| compound | space group | functional | result |
|---|---|---|---|
| hexagonal ScPd3Ga2 | P63/mmc | r2SCAN | imaginary dielectric function ε2 (interband only) at 0.5 eV 90; imaginary dielectric function ε2 (interband only) at 0.75 eV 53; imaginary dielectric function ε2 (interband only) at 1 eV 30; imaginary dielectric function ε2 (interband only) at 1.25 eV 18; imaginary dielectric function ε2 (interband only) at 1.5 eV 13; imaginary dielectric function ε2 (interband only) at 2 eV 7.4 |
| Co7Ni | Fm-3m | r2SCAN | wavelength of the dip in R(λ) 470 nm; reflectivity at the dip wavelength 56 % |
| hexagonal PaPt2Al | P63/mmc | r2SCAN | imaginary dielectric function ε2 (interband only) at 0.5 eV 49; imaginary dielectric function ε2 (interband only) at 0.75 eV 28; imaginary dielectric function ε2 (interband only) at 1 eV 23; imaginary dielectric function ε2 (interband only) at 1.25 eV 21; imaginary dielectric function ε2 (interband only) at 1.5 eV 20; imaginary dielectric function ε2 (interband only) at 2 eV 15 |
| hexagonal Y3Co13B2 | P6/mmm | r2SCAN | net magnetization 1.0 Bohr magnetons per atom |